Simulation summary

Q: What does r²SCAN+rVV10 give for Se1 Te1 Zn2 (I-42d, #122) (at a temperature of 300 K)?
A: The lattice heat conductivity is 12 W/m·K, the monoisotopic lattice thermal conductivity is 12 W/m·K, the lattice thermal conductivity including grain-boundary scattering (100 nm grains) is 5.3 W/m·K, the phononic thermal diffusivity is 7.4 mm²/s, the heat capacity at constant volume (Cv) is 1.57 MJ/(m³ K) and the heat-capacity-weighted anharmonic phonon linewidth as a percentage of frequency is 0.95.